Calculated properties

formula & method & thermal trap depth of the first electron [eV] & first-electron relaxation energy [eV] & effective Hubbard U of the defect [eV] & binding energy [eV] \\
\hline
fourfold-coordinated vacancy next to Sc and Al in polar HfO$_{2}$ at Δμ(O) = −2 eV & HSE06 & 1.52 & 1.25 & 0.334 & 1.80 \\